[PBEsol] orthorhombic In₂Au₄SbBi (Cccm): formation energy = -0.1 eV per atom
[r²SCAN] monoclinic YScAlIn₃Te₆ (C2), C2 atomic arrangement with 40% mixed pairs: lattice constant a = 7.452 Å, lattice constant b = 12.85 Å, lattice constant c = 8.272 Å, density = 5.587 g/cm³, mean distance to the nearest neighbour = 3.005 Å
[SevenNet-l3i5+D3(BJ) (machine-learned potential)] cubic Na₃SbTe₄ (I4̄3m): shear modulus (Hill average) = 1.24 GPa, Young's modulus (Hill average) = 3.62 GPa, elastic constant C11 = 17.86 GPa, elastic constant C12 = 12.58 GPa, elastic constant C44 = 0.71 GPa, Poisson's ratio (Hill average) = 0.458
[rev-vdW-DF2] orthorhombic AlSeCl (Pmmn): median energy of the optical transitions = 6.331 eV
[SOGGA11] hexagonal WNi₇ (P6̄m2), [11̄00] axis strained by +3%, remaining dimensions unchanged: density of states within about 0.2 eV of the Fermi level = 1.314 states/eV per atom, energy relative to the unstrained cell = 9.023 meV/atom, uniaxial stress, positive in tension = 7.815 GPa
[PBEsol] Zr6FeCd5 (Immm), at 6 GPa: volume = 19 Å³ per atom
[r2SCAN-L] tetragonal MoCo₂Pt (P4/mmm) (remark: doubtful): volume = 13 Å³ per atom
[PBEsol] TlCuTiSe3 (P21/m): formation energy = -0.7 eV per atom
[PBEsol] tetragonal CrPt₅P (P4/mmm), parallel spins: volume = 15 Å³ per atom
[PET-OMat-S (machine-learned potential)] tetragonal Ge₄RuCo₄Ni (P4/mmm): formation energy = 0.0 eV per atom
[PET-MAD-S 1.6 (machine-learned potential)] rhombohedral SbGa₄NAs₄ (R3m): volume = 22 Å³ per atom
[r²SCAN] hexagonal SnC (P6₃mc): volume = 16 Å³ per atom
[PBEsol] tetragonal CrRhPtPd (P4mm): computed band gap = 0.0 eV
[r²SCAN] cubic Sr₂RuAlO₆ (Fm3̄m), biaxially strained by +1% in the (001) plane (remark: not the ground state): largest spin moment on one atom = 1.967 μB, energy relative to the unstrained cell = 2.235 meV/atom, mean in-plane stress, positive in tension = 3.317 GPa
[EV93] rhombohedral SrB₂PbO₆ (R3̄), biaxially strained by -1.5% in the (0001) plane: computed band gap = 2.5 eV
[r2SCAN+rVV10] cubic MnBiO₃ (Pm3̄m): formation energy = -1.6 eV per atom
[HSE06] monoclinic Zr₂Nb₂B₃ (C2/m): formation energy = -0.5 eV per atom
[PBE0@PBE] SnSe, sheet, biaxial strain ε_∥ = +6%: electron affinity = 3.3 eV
[PET-MAD-S 1.6 (machine-learned potential)] rhombohedral SrPbF₆ (R3̄): formation energy = -2.9 eV per atom
[PBEsol] scheelite CaWO₄, biaxially strained by +3% in the (100) plane, cell otherwise fixed: electron effective mass = 2.98 electron masses
[PBEsol] orthorhombic CoCu (Pmma), under an applied pressure of 20 GPa: lattice constant a = 3.967 Å, lattice constant b = 2.367 Å, lattice constant c = 4.278 Å, density = 10.13 g/cm³, mean distance to the nearest neighbour = 2.351 Å, mean distance from the Cu site to its 12 nearest neighbours = 2.427 Å
[rVV10] rhombohedral BiAsTe₃ (R3m): formation energy = -0.1 eV per atom
[MACE-MPA-0 (machine-learned potential)] rhombohedral PbB₂HfO₆ (R3̄): lowest optical phonon at the zone centre (negative if imaginary) = 61.45 cm⁻¹
[HSE06+D3] monoclinic PtSeS (P2/m), P2/m atomic arrangement with 67% mixed pairs: computed smallest direct gap = 1.472 eV
[rev-vdW-DF2] monoclinic TiTaSe₄ (C2/m): formation energy = -1.0 eV per atom
[r²SCAN] tetragonal ScMnPd₆ (P4/mmm): density of states within about 0.2 eV of the Fermi level = 0.776 states/eV per atom, spin polarisation near the Fermi level = -12.88 %, largest spin moment on one atom = 4.299 μB, orbital moment of the most magnetic element = 0.005 μB
[BEEF-vdW] monoclinic Hf₂SnTe₆ (C2/m), lattice parameters set to Hf₂VTe₆ values: density of states within about 0.2 eV of the Fermi level = 0.371 states/eV per atom
[r²SCAN] tetragonal MoPt₃ (I4/mmm): computed band gap = 0.0 eV
[RS-DDH] MgSn2ZnO4 (Imm2): computed band gap = 2.6 eV
[r2SCAN+D3(BJ)] monoclinic AlSbSe (P2₁/m), lattice parameters set to AlAsSe values: mean distance to the nearest neighbour = 2.475 Å, mean distance from the Sb site to its 3 nearest neighbours = 2.750 Å
[PET-MAD-S 1.6 (machine-learned potential)] orthorhombic Sr₄GaSi₃ (Pmm2), +1% [001] uniaxial strain: volume = 29 Å³ per atom
[LDA] ferroelectric LiTaO₃ (R3c) (remark: doubtful): hole mass (harmonic mean over directions) = 1.828 m_e